Simulation summary

melilite-type strontium zinc silicate, magnesium atom occupying a zinc lattice site (Mg_Zn), on 1 of 4 sublattice sites by PBEsol => substitution energy E_sub -2.61 eV
CaCu2O3 (Pmmn), Nb substituting for Ca, 1 in 8 by PBEsol (remark: doubtful: two programs disagree under PBEsol) => substitution energy E_sub -0.02 eV
Co2Al5 (No. 194), mercury atom occupying an aluminum lattice site (Hg_Al) (next to 6 Al and 6 Co), on 1 of 20 sublattice sites by r²SCAN => substitution energy E_sub 2.53 eV
Zn2SeTe (P3m1), Ga substituting for Zn (next to 1 Se and 3 Te), 1 in 18 by r²SCAN+D4 (remark: doubtful) => substitution energy E_sub 1.37 eV
AcFBrI, chlorine atom occupying a fluorine lattice site (Cl_F) in a sheet, on 1 of 9 sublattice sites by HSE06 (remark: doubtful: it includes the strain energy of another functional's geometry) => substitution energy E_sub 3.24 eV
ScCu5Ga7 (No. 8), zinc atom occupying a gallium lattice site (Zn_Ga) (next to 4 Cu, 9 Ga and 1 Sc), on 1 of 14 sublattice sites by LDA (remark: doubtful: it includes the strain energy of another functional's geometry) => substitution energy E_sub 0.00 eV
Pt2S3Se, chlorine atom occupying a sulfur lattice site (Cl_S) (site 3 of 3) in a sheet, on 1 of 18 sublattice sites by PBEsol => substitution energy E_sub 0.76 eV
IrRhNiAl3 (P3m1), Si substituting for Al (next to 3 Ir, 2 Ni and 3 Rh), 1 in 18 by PBEsol => substitution energy E_sub 0.56 eV